Calculated properties

We ran r2SCAN+D3(BJ) on triclinic C₄N₅S₃ (P1̄, no. 2) and found that its electronic density of states near the Fermi level (within about 0.4 eV) is 0.183 states/eV per atom.
We ran PBEsol on trigonal Cr₂FeCo₉N₃ (P3̄m1, no. 164) and found that its electronic density of states near the Fermi level (within about 0.4 eV) is 1.004 states/eV per atom, its spin polarisation in the vicinity of the Fermi level is 13.51 % and its maximum spin magnetic moment on a single atom is 3.080 μ_B.
When monoclinic ScBi₃V₂O₉ (C2/m, no. 12) is calculated with PBEsol, the electronic density of states near the Fermi level (within about 0.4 eV) is 0.434 states/eV per atom, the spin polarisation in the vicinity of the Fermi level is 25.15 % and the maximum spin magnetic moment on a single atom is 0.563 μ_B.
We ran r²SCAN on tetragonal LaMnNP (P4/nmm, no. 129) (AFM stacking of FM (001) layers) and found that its electronic density of states near the Fermi level (within about 0.4 eV) is 0.190 states/eV per atom, its maximum spin magnetic moment on a single atom is 2.010 μ_B and its energy referenced to the solution from a ferromagnetic initial guess is 2.95 meV per Mn atom.